DFT results

compound; theory; VBM of AlInAs2 relative to InSe [eV]; CBM of AlInAs2 relative to InSe [eV]
AlInAs2(100) (P-4m2) [zincblende (110)] on InSe(0001) (P6_3/mmc); r2SCAN+rVV10 with HSE06 band edges; 0.470; 0.746